Computed values

compound	symmetry	case	theory	remark	result
ordered MgIn0.8Ga0.2	P4/mmm	Pb_{In} (site 2 of 2), substituted fraction x = 1/16	GGA-PBEsol	doubtful	density of states N(E) averaged over approximately EF ± 0.4 eV 0.372 states/eV per atom
LaCr2Si2C	P4/mmm	neutral V_{La}, 24-atom host supercell	BEEF-vdW	-	density of states N(E) averaged over approximately EF ± 0.4 eV 0.613 states/eV per atom; spin polarization around the Fermi energy -1.30 %; net spin magnetic moment per cell 7.31 μ_B; largest single-site spin moment (m_max) 1.091 μ_B
SnGeSi4	P3m1	-	LDA	-	density of states N(E) averaged over approximately EF ± 0.4 eV 0.099 states/eV per atom
TiMo8	I4/mmm	-	r²SCAN	-	density of states N(E) averaged over approximately EF ± 0.4 eV 0.541 states/eV per atom
CaNbPd6	P4/mmm	-	rev-vdW-DF2	doubtful	density of states N(E) averaged over approximately EF ± 0.4 eV 0.474 states/eV per atom
W2RhCo	I4/mmm	Zr_{W}, substituted fraction x = 1/16	r²SCAN	-	density of states N(E) averaged over approximately EF ± 0.4 eV 0.607 states/eV per atom
SrPuO4	R-3m	Ta substituting for Pu, 1 in 4	GGA-PBEsol	doubtful	density of states N(E) averaged over approximately EF ± 0.4 eV 0.344 states/eV per atom; spin polarization around the Fermi energy 97.26 %
AgInGa2	P4/mmm	Zn_{Ag}, substituted fraction x = 1/8	HSE	-	density of states N(E) averaged over approximately EF ± 0.4 eV 0.323 states/eV per atom
Mo2Cr2CN3	P3m1	vanadium-for-Cr substitution (site 1 of 2), 25% V doping	LDA	-	density of states N(E) averaged over approximately EF ± 0.4 eV 0.474 states/eV per atom
Cu6Zn6In	C2/m	neutral In_{Cu} (site 2 of 2), 26-atom host supercell	GGA-PBEsol	-	density of states N(E) averaged over approximately EF ± 0.4 eV 0.224 states/eV per atom
RhNi5In3Sn3	Pmm2	Ga_{Sn} (next to 3 In, 4 Ni and 2 Rh), substituted fraction x = 1/6	HISS	-	density of states N(E) averaged over approximately EF ± 0.4 eV 0.315 states/eV per atom
ordered Ge0.125Si0.875	R-3m	Sb_{Ge}, +0.8% (0001) biaxial strain ({111} of the parent cubic lattice), 1 out of 4 replaced	GFN1-xTB (tight binding)	-	density of states N(E) averaged over approximately EF ± 0.4 eV 0.701 states/eV per atom
RuIr2Co9	P-6m2	-	HSE12s	doubtful: the cells may be in different spin or electronic states, so their differences needn't come from the stated change	density of states N(E) averaged over approximately EF ± 0.4 eV 0.341 states/eV per atom; spin polarization around the Fermi energy -10.86 %
Pt2PdAl	P4/mbm	neutral V_{Pd}, 32-atom host supercell	GGA-PBEsol	-	density of states N(E) averaged over approximately EF ± 0.4 eV 0.588 states/eV per atom
SrMg2Rh2	I4/mmm	Al_{Mg}, substituted fraction x = 1/10	HSE	-	density of states N(E) averaged over approximately EF ± 0.4 eV 0.285 states/eV per atom
ScCoZn	P31m	neutral H_{i}, 27-atom host supercell	GGA-PBEsol	-	density of states N(E) averaged over approximately EF ± 0.4 eV 0.740 states/eV per atom